{"formula": "CaYbH2Cl2", "sg": "P4mm", "xc": "DFT (r2SCAN)", "effective mass of electrons in the (001) plane [mₑ]": 0.52, "m_e*[001] [mₑ]": 1.1}
{"formula": "VPt2Zn", "sg": "I4/mmm", "xc": "r2SCAN with spin–orbit coupling", "MAE per unit volume [MJ/m³]": 2.75, "E_MCA [meV per magnetic atom]": 0.99}
{"formula": "Y5ZrCu4", "sg": "P4/mmm", "xc": "DFT (r2SCAN)", "Y 4d PDOS at E_F (states/eV/Y atom)": 0.69, "Zr 4d PDOS at E_F (states/eV/Zr atom)": 1.19, "Cu 3d PDOS at E_F (states/eV/Cu atom)": 0.080}
{"formula": "C8H12CdN6S4", "sg": "P21/c", "xc": "r2SCAN+rVV10", "electron effective mass [mₑ]": 4.30}
{"formula": "Y2AuSb4", "sg": "P-4m2", "xc": "r2SCAN+rVV10", "minimum gold–antimony bond distance d_min [angstrom]": 2.68, "d_NN(Sb–Sb) [angstrom]": 3.09, "minimum yttrium–antimony bond distance d_min [angstrom]": 3.18}
{"formula": "Ba4SrAl6", "sg": "P-6m2", "xc": "DFT (r2SCAN)", "bulk modulus B_0 [GPa]": 29}
{"formula": "KZnGaCl4", "sg": "P2_1/m", "xc": "r2SCAN+rVV10", "splitting of the top two valence bands [eV]": 0.00}
{"formula": "Cs6K3AlSb4", "sg": "P63/mmc", "xc": "r2SCAN+rVV10", "effective mass of electrons in the (001) plane [mₑ]": 0.31, "m_e*[001] [mₑ]": 1.4}
{"formula": "SrCa2MoN4", "sg": "Pbca", "xc": "DFT (r2SCAN)", "hole effective mass along the b axis [mₑ]": 5.3, "hole effective mass along [001] [mₑ]": 6.0, "hole effective mass along a [mₑ]": 7.9}
{"formula": "Ca2MgFe(CO3)4", "sg": "P-1", "xc": "hybrid DFT (HSE06)", "computed VBM–CBM gap [eV]": 3.89}
{"formula": "Zr3Tc2Cu", "sg": "P4/mmm", "xc": "DFT (r2SCAN)", "ε_1 at 633 nm": 9.8, "Im(ε) at 633 nm": 19}
{"formula": "Cs4CaZn3F12", "sg": "R-3m", "xc": "DFT (r2SCAN)", "density of states effective mass for electrons [mₑ]": 0.50, "effective conduction band density of states (300 K) [cm⁻³]": 8.8e+18, "energy separation to the next conduction band [eV]": 1.43, "splitting of the top two valence bands [eV]": 0.00}
{"formula": "K2NaScBi2", "sg": "Ibam", "xc": "r2SCAN+rVV10", "V/N [Å³ per atom]": 35.7}
{"formula": "Ba2In3Bi2", "sg": "C2/m", "xc": "r2SCAN+rVV10", "stiffness coefficient c46 [GPa]": -1.6}
{"formula": "Tl2Np2O7", "sg": "C2/m", "xc": "r2SCAN shifted to the HSE06 gap", "refractive index extrapolated to infinite wavelength": 2.15, "high-frequency dielectric constant": 4.61, "n(589 nm)": 2.23, "long-wavelength refractive-index anisotropy": 0.208, "birefringence at a wavelength of 589 nm": 0.243, "photon energy hν at the 1 per micron onset of direct absorption [eV]": 3.07}
{"formula": "Sr2ZnInN", "sg": "P2_1/m", "xc": "r2SCAN+rVV10", "Sr 4d PDOS at E_F (states/eV/Sr atom)": 0.20, "Zn 3d PDOS at E_F (states/eV/Zn atom)": 0.014, "In 5s PDOS at E_F (states/eV/In atom)": 0.032, "In 5p PDOS at E_F (states/eV/In atom)": 0.94, "N 2p PDOS at E_F (states/eV/N atom)": 0.11}
{"formula": "Y2PtGe2", "sg": "P4/mbm", "xc": "DFT (r2SCAN)", "Ge 4p orbital occupancy per atom": 2.9, "centre of gravity of the occupied Ge 4p states with respect to the Fermi energy [eV]": -3.38}
{"formula": "Mg5Rh6Si", "sg": "Cmmm", "xc": "DFT (r2SCAN)", "plasma frequency [eV]": 5.43, "r.m.s. Fermi speed [×10⁵ m/s]": 6.79, "interconnect figure of merit ρλ [×10⁻¹⁶ Ω m²]": 11.7, "ω_p,min [eV]": 5.19, "maximum plasma frequency [eV]": 5.83, "ρλ product along the best axis [×10⁻¹⁶ Ω m²]": 10.3}
{"formula": "Ti4Mo2Si5", "sg": "Ibam", "xc": "DFT (r2SCAN)", "ρλ product along the least favorable axis [×10⁻¹⁶ Ω m²]": 88.8}
{"formula": "Ca2Pt8Si", "sg": "Amm2", "xc": "DFT (r2SCAN)", "Pt 5d orbital occupancy per atom": 9.1, "centre of gravity of the occupied Pt 5d states with respect to the Fermi energy [eV]": -3.19, "Si 3p orbital occupancy per atom": 2.8, "centre of gravity of the occupied Si 3p states with respect to the Fermi energy [eV]": -4.30}
{"formula": "Pd9Cu2Zn", "sg": "P4/mmm", "xc": "DFT (r2SCAN)", "avg. Im ε_inter for λ from 800 to 2500 nm": 38}
{"formula": "IrTe2Cl", "sg": "R3m", "xc": "r2SCAN+rVV10", "effective mass of electrons in the (001) plane [mₑ]": 0.82, "m_e*[001] [mₑ]": 5.3}
{"formula": "Y3Ni2In4", "sg": "P-6", "xc": "DFT (r2SCAN)", "average Bader volume of Y [Å³]": 16.5, "average Bader volume of Ni [Å³]": 20.2, "average Bader volume of In [Å³]": 26.2}
{"formula": "MgInAl2", "sg": "P4mm", "xc": "DFT (r2SCAN)", "In NQCC (absolute value) [MHz]": 24.4, "highest NQR transition frequency for In [MHz]": 4.07}